Compound; Space group; Theory; Maximum local magnetic moment [μ_B]; Magnetisation μ_0M [T]; Magnetic energy difference ΔE = E_other − E_FM (lowest-energy other order) [meV per magnetic atom]
Sr23Ca8MoO32; P4/mmm; r²SCAN; 2.33; 0.00; -3